Calculated properties

* hexagonal La2O3(0001) surface with a hydroxyl density of 10.0 OH/nm², reaction [C6H5N]H* + Hf(NMe2)4 → [C6H5N]Hf(NMe2)3* + HNMe2 (Hf(NMe2)4 = tetrakis(dimethylamido)hafnium) at a full inhibitor layer of aniline (bound by aniline + OH* → C6H6N* + H2O; 3.3 per nm²), less one molecule per cell,, supercell area of 1.20 nm²: r2SCAN+rVV10 (remark: the slab has a lower form; the surface has many forms, and lower ones may exist) Bader charge of the reacting H atom at the transition state 0.46 e, Bader charge of the reacting Hf atom at the transition state 2.46 e
* a-SiO2 (4.1 OH/nm²), reaction O-H* + Cu(hfac)2 → O-Cu(hfac)* + Hhfac (Cu(hfac)2 = bis(hexafluoroacetylacetonato)copper) at a full inhibitor layer of (dimethylamino)trimethylsilane (bound by SiMe3(NMe2) + H* → SiC3H9* + C2H7N; 2.8 per nm²), less one molecule per cell,, supercell area of 1.45 nm²: r2SCAN+rVV10 (remark: an unconfirmed saddle; one patch of a glass that a learned potential made; the slab has a lower form) Bader charge of the reacting H atom at the transition state 0.68 e, Bader charge of the reacting Cu atom at the transition state 1.26 e
* a-Si3N4 with 4.3 NH2/nm² and 4.3 NH/nm², reaction N-H* + Al(iBu)3 → N-Al(iBu)2* + isobutane (Al(iBu)3 = triisobutylaluminium), supercell area of 2.33 nm²: r2SCAN+rVV10 (remark: one patch of a glass that a learned potential made; the slab has a lower form) Bader charge of the reacting H atom at the transition state 0.49 e, Bader charge of the reacting Al atom at the transition state 2.40 e
* Ru(0001) surface covered by disordered RuO2 with 3.8 OH/nm² (Ru native-oxide model), reaction O-H* + HfCpCl3 → O-Hf(C5H5)Cl2* + HCl (HfCpCl3 = trichloro(cyclopentadienyl)hafnium), supercell area of 1.57 nm²: r2SCAN+rVV10 (remark: one patch of a glass that a learned potential made; other bonds change too) Bader charge of the reacting H atom at the transition state 0.43 e, Bader charge of the reacting Hf atom at the transition state 2.59 e, Bader charge of the reacting Cl atom at the transition state -0.41 e